First-principles data

| formula | system | method | remark | segregation energy relative to a substitutional site in bulk Ag (negative = favorable segregation) [eV] |
|---|---|---|---|---|
| Ga at the fcc Ag Σ9 (221)[1-10] symmetric tilt GB | Ag substitutional site, 3.9 Å off the boundary plane, 1 solute/0.76 nm² | r²SCAN | this method missed its lab check | 0.06 |